Q: What does r²SCAN give for Ba₅Ca [P4/mmm]?
A: The density of states within about 0.4 eV of the Fermi level is 1.435 states/eV per atom.

Task: estimate the r²SCAN result for Al₆N₅P [P31m] (-1.2% biaxial strain in the (0001) plane).
Answer: volume 11.5 Å³/atom

Q: What does PBEsol+D3 give for GeSSe [I212121]?
A: The mean electron effective mass is 0.69 m_e.

Q: What does PBEsol give for ZrSi₂Ge₃ [P3m1]?
A: The calculated band gap is 0.00 eV.